First-principles data

RbCuWO<sub>4</sub> (I-4)
functional: DFT-HSE06
calculated direct band gap: 3.539 eV

C5H4Br2OS2 (C2/c)
functional: DSH
calculated direct band gap: 4.763 eV

MAX-phase Nb<sub>2</sub>GaC
functional: rev-vdW-DF2
density of states within about 0.2 eV of the Fermi energy: 0.440 states/eV per atom

Fe<sub>2</sub>RhCo<sub>2</sub>NiGa<sub>2</sub> (P-4m2)
functional: SevenNet-l3i5 (machine-learned potential)
lowest zone-center optical phonon frequency (negative if imaginary): 65.43 1/cm